DFT results

Task: estimate the transition-state theory on ωB97M-V//r²SCAN+rVV10 result for the reaction O-[C3H9Si]* + Ru(EtCp)2 → O-Ru(EtCp)* + [C3H9Si]EtCp (Ru(EtCp)2 = bis(ethylcyclopentadienyl)ruthenium) at a full inhibitor layer of (dimethylamino)trimethylsilane (bound by SiMe3(NMe2) + H* → SiC3H9* + C2H7N; 3.0 per nm²), less one molecule per cell, on hydroxylated ZrO₂(1̄11) in the monoclinic phase, with 4.5 bridging OH/nm² (1.33 nm² slab cell, gas phase at 10 Pa) (remark: not checked against measurements; from a constrained structure, not a true saddle; the final products' energy is unknown; with estimated vibrations).
Answer: log10 of the net rate per site in s⁻¹, ignoring competing reactions (150 °C) -57.5, log10 of the net rate per site in s⁻¹, ignoring competing reactions (250 °C) -46.7 and log10 of the net rate per site in s⁻¹, ignoring competing reactions (350 °C) -39.5

Q: What does transition-state theory on optB88-vdW//r²SCAN+rVV10 give for the reaction [C2H5S]* + Mo(CO)6 → [C2H5S]Mo(CO)5* + CO at a full inhibitor layer of ethanethiol (bound by EtSH → C2H5S* + ½ H2; 6.1 per nm²), less one molecule per cell, on clean tungsten (110) surface (1.48 nm² slab cell, gas phase at 10 Pa) (remark: not checked against measurements; an unconfirmed saddle; other bonds change too; with estimated vibrations)?
A: The log10 of the net rate per site in s⁻¹, ignoring competing reactions (150 °C) is -5.6, the log10 of the net rate per site in s⁻¹, ignoring competing reactions (250 °C) is -5.1 and the log10 of the net rate per site in s⁻¹, ignoring competing reactions (350 °C) is -4.6.